According to r²SCAN+rVV10, a free-standing (-111) film of 6 cation layers cut from monoclinic (P21/c) ZrO2 (bare, doped with 2 Ga for Zr and 1 O vacancy per 44 Å² cell, dopants in the second cation layer) (remark: not checked against measurements; the k-mesh can miss a band edge) has a depth of the valence band maximum below the vacuum level of the face near the dopants of 6.95 eV, an ionization energy at the surface far from the dopants of 6.84 eV, an electron affinity (E_vac − EC), near-dopant face of 3.04 eV, an EA (far face) of 2.93 eV and a calculated E_gap (counting any surface states) of 3.91 eV.